## elementary step CH3CH2I* → CH2CH2I* + H* on F-covered Rh(111) with 9.9 preadsorbed F atoms per nm², 1.01 nm² cell
harmonic transition-state theory on RPBE//rev-vdW-DF2 results
remark: the barrier may be too high, as the path starts above the reactants' lowest state; any barrier to entering the layer is left out
common logarithm of the reaction probability per surface collision from the gas phase at 300 °C, layer blocking not included: -13.5

## reaction Ru(CH2CHCH2)2(cod)* → Ru(CH2CHCH2)(cod)* + CH2CHCH2* on Ru(0001) precovered with 7.5 O per nm², 1.59 nm² cell, cod: 1,5-cyclooctadiene
harmonic transition-state theory on r2SCAN+rVV10//rev-vdW-DF2 results
remark: the same calculation in rev-vdW-DF2 missed its lab check on clean surfaces' barriers; any barrier to entering the layer is left out; the saddle is mainly another motion than the bond's breaking; may be too fast, as any rise to the separated fragments isn't counted
common logarithm of the reaction probability per surface collision from the gas phase at 300 °C, layer blocking not included: -0.3